1. pristine Mo(110), C atom (bonded to H, O and C, and to Mo of the surface) of intact adsorbed benzaldehyde, areal coverage of 0.89 per square nanometer: PBEsol ΔSCF on r2SCAN+rVV10 geometries (remark: its lab check passed, but had no case like this) BE(C 1s) relative to the Fermi edge with single-line experimental calibration 285.81 eV
2. Br in place of one Rh atom 4.3 Å below the Rh(111) surface: rev-vdW-DF2 (remark: this method missed its lab check on pure metals) Br-for-Rh substitutional energy with μ(Br) = E(HBr, gas) − ½E(H2, gas) and μ(Rh) = E(solid Rh) per atom 3.10 eV
3. hydroxylated (0001) surface of α-quartz SiO2 (geminal silanols, 9.7 OH/nm²), ordered monolayer of the aminosilane C8H21NSi (O-H* + R-SiMe2(NMe2) → O-SiMe2R* + HNMe2, R = butyl), molecules packed at 3.25 per nm², 2 to a cell: BEEF-vdW on rev-vdW-DF2 geometries (remark: this kind of calculation missed its lab check; such changes were mostly too negative) work function shift relative to the uncoated surface, from the vacuum potential step in the absence of band bending -1.18 eV
4. the aqueous equilibrium [Zn(H2O)6]²⁺ + C2H2O2S²⁻ ⇌ [Zn(C2H2O2S)(H2O)4] + 2 H2O, ligand, in any protonation state: thioglycolate: ωB97M-V/SMD//B3LYP-D4 with 12 explicit outer waters (remark: this method missed its lab check; the method's mean absolute error on like measurements is 1.8 log units) binding constant expressed as log10 K at 25 °C 9.8, standard reaction free energy ΔG° at 25 °C -56.1 kJ mol⁻¹
5. hydroxylated beta-Ga2O3 (010) surface with 5.8 terminal and 5.8 bridging OH groups per square nanometre, reaction (O)2GaMe* + H2O → (O)2Ga(OH)* + CH4 (co-reactant's ligand exchange; following O-H* + GaMe3 → O-GaMe2* + CH4 and then O-H* + O-GaMe2* → (O)2GaMe* + CH4; the grafted Ga is bonded to two O and two OH of the surface), 1.37 nm² simulation cell: rev-vdW-DF2//r2SCAN+rVV10 (remark: r2SCAN+rVV10 missed its lab check on barriers; a higher saddle may lie on the way; a lower path may exist; the barrier may be largely the molecule's release from another site) activation energy with respect to the adsorbed reactant 1.48 eV, relative energy of the transition state (zero = separated reactants) 0.48 eV, backward barrier from the adsorbed products 1.08 eV
6. 4H-SiC(0001), with one H on each top Si atom, reaction Si-H* + Si2Cl6 → Si-Si(SiCl3)Cl2* + HCl (ligand exchange on a hydrogen-ended surface; SiCl3 = trichlorosilyl), computational cell spanning 0.98 nm^2: rev-vdW-DF2//r2SCAN+rVV10 (remark: not checked against measurements; on the hexagonally stacked one of this polytype's two terraces) ΔE‡ relative to the adsorbed reactants 3.25 eV, transition state energy E_TS referenced to the non-interacting reactants 2.85 eV, backward activation energy from the adsorbed product complex 2.05 eV, overall barrier height including desorption, max(E_j − E_i) over all states i and later states j 3.25 eV
7. a-InGaZnO4 at a low density of 5.24 g/cm³, O vacancy (charge +1; the missing O was bonded to 1 In and 3 Zn; nearest metals In at 1.9 Å, Zn at 2.3 Å, Zn at 2.3 Å, Zn at 2.5 Å and Ga at 3.8 Å): HSE06 on r2SCAN geometries (remark: not checked against measurements; a learned potential made the glass; this form is never the stable one in HSE06) overall ESR hyperfine broadening from In, Ga and H nuclei (standard deviation σ) 349.6 mT, square root of the second central moment of the full EPR spectrum due to In, Ga and H hyperfine interactions without the nucleus contributing most 7.6 mT, spin delocalization (participation ratio, fraction of the ~170-atom cell) 0.036
8. pristine Ag(111), ordered monolayer of the phosphonic acid C18H39O3P (R-PO(OH)2 → RPO3H* + ½ H2, R = octadecyl), molecules packed at 3.47 per nm², 1 to a cell: rev-vdW-DF2 n(gauche) for the tail bonds 0 per cell, mean molecule–substrate bond count 3 per molecule, bond length ⟨r(O_mol–Ag_surf)⟩ 2.40 Å
9. bare W(110) surface, reaction Mo(CO)6 → Mo(CO)5* + CO* at a full inhibitor layer of hexanethiol (bound by HexSH → C6H13S* + ½ H2; 6.1 per nm²), less one molecule per cell,, cell footprint 1.48 nm², gas pressure set to 10 Pa: transition-state theory on optB88-vdW//r2SCAN+rVV10 (remark: not checked against measurements; a lower path may exist; from a constrained structure, not a true saddle; the reference layer relaxed to a lower form; the top may be a constrained point on the way into the layer; with estimated vibrations) activation energy for reaction out of the adsorbed state from the Arrhenius equation at 250 °C 3.35 eV, log10 of the rate constant from the adsorbed state in s⁻¹ at 250 °C -21.9, lg(k_rev/s⁻¹), T = 250 °C -18.9, decadic logarithm of the reaction probability per incident molecule at 250 °C -33.2
10. reaction BF(OH)2(g) → BF(OH)(g) + OH(g): r2SCAN-D4//ωB97X-D3(BJ) (remark: not checked against measurements) energy required to break the bond at T = 0 K 6.08 eV
11. CH2CNH on Si-terminated NiSi2(111): optB88-vdW//rev-vdW-DF2 (remark: the same calculation in rev-vdW-DF2 missed its lab check) adsorption energy ΔE_ads (exothermic negative) -1.98 eV, E_f [CH4(g)/NH3(g)/H2(g) reference] 2.25 eV
12. hydroxylated monoclinic HfO2(-111), with 2.3 terminal OH and 2.3 bridging OH per nm², band of the O-H stretch of OH bonded to Hf (one mode per cell) at the reacting site before the step OH* + EtSH → SEt* + H2O, 1.3 nm² cell: PBEsol mean bond length ⟨r⟩ of the stretching bonds 0.972 Å
13. P21/c phase of Hf0.5Zr0.5O2, Hf16Zr16O64 SQS supercell, one configuration, matched to the polar phase's (111) plane at +3% biaxial strain, own lowest-energy orientation: LDA (remark: not checked against measurements) mean static relative permittivity at constant strain 19.8, static relative permittivity perpendicular to the film plane, strain held fixed, long axis inclined about 55° and twofold axis about 55° to the normal, the normal within the obtuse monoclinic angle 20.0, tr(ε_∞)/3 5.28, lowest principal clamped static permittivity ε^S 16.2, ε_2^S (static, ε_1^S ≤ ε_2^S ≤ ε_3^S, principal values) 20.9, ε_max^S (static, largest principal value) 22.5
14. a-Si3N4 surface at coverages of 4.3 nm⁻² for NH2 and 4.3 nm⁻² for NH, etch step (*N)3Si(NH2) + HCl(g) → (*N)3SiCl + NH3(g) (HCl replacing NH2), reaction site: Si, initial bonds to N: 1.73, 1.73, 1.79 and 1.79 Å, bond broken: 1.73 Å, cell area: 1.16 nm²: r2SCAN+rVV10 (remark: one patch of a glass that a learned potential made; one site of one small amorphous model; the saddle covers only a later part of the step; the surface is metastable, as it has a lower form) dipole change Δμ per cell along the outward surface normal (TS minus starting surface) -0.25 e Å, Hirshfeld charge of the reacting Si in the TS 0.47 e, Hirshfeld charge of the reacting N in the TS -0.25 e, Hirshfeld charge of the reacting Cl in the TS -0.11 e, Hirshfeld charge of the reacting H in the TS 0.09 e
15. hydroxylated monoclinic ZrO2(-111) surface (4.5 bridging OH/nm²), surface Zr atom (bonded to 6 O, and to O of the adsorbate; 1.5 Å below the adsorbate-free surface's top heavy atom; one of 2 alike) beside intact adsorbed RuO4, areal coverage of 0.75 per square nanometer: r2SCAN+rVV10 (remark: a bond of the surface opens) smallest bond length d(Zr–O) 2.04 Å, maximum Zr–O bond length 2.28 Å, bond length between surface Zr and adsorbate O 2.28 Å
16. transition state of the gas-phase reaction MoOCl4 + Si(OOH)(OSiH3)3 → MoO(OOSi(OSiH3)3)Cl3 + HCl, singlet path; second reactant: a molecular model of a hydroperoxide; surface modeled: silica: ωB97X-D3(BJ) interatomic distance R(Mo-Cl) of the cleaving bond 2.77 Å, Mayer bond order (MBO) of the Mo–Cl bond being broken 0.52, interatomic distance R(H-O) of the cleaving bond 1.25 Å, Mayer bond order (MBO) of the H–O bond being broken 0.36, length of the forming Mo–O bond 2.11 Å, Mayer bond order of the incipient Mo···O bond 0.52